DFT results

With r2SCAN, we obtain for an O atom (bonded to 2 In and 1 Ga; 3.73 Å from the defect) at interstitial H (charge +1; as a hydroxyl; nearest metals In at 2.6 Å, In at 2.7 Å, Zn at 2.8 Å, Zn at 3.0 Å and In at 3.1 Å) in low-density amorphous InGaZnO4 (5.53 g/cm³) (remark: not checked against measurements; a learned potential made the glass; without the cell's charged background, about 0.2 eV higher per unit of positive charge; with the core hole its sign may differ) an O 1s BE shift (initial state only) vs. mean O BE of the defect-free film of -0.36 eV and a defect-induced initial-state shift in the O 1s binding energy of the same atom of -0.25 eV.